Calculated properties

r2SCAN run on tetragonal indium monosulfide [I4/mmm, tetragonal] finished: magnetic moment = 0.00 Bohr magnetons per atom
r2SCAN run on RbAg3Nb4O12 [C2/m] finished: magnetic moment = 0.00 Bohr magnetons per atom
rev-vdW-DF2 run on orthorhombic GaOF [Pmn2₁, orthorhombic] finished: magnetic moment = 0.00 Bohr magnetons per atom
r2SCAN run on LiLa2Sn4 [Amm2] finished: magnetic moment = 0.00 Bohr magnetons per atom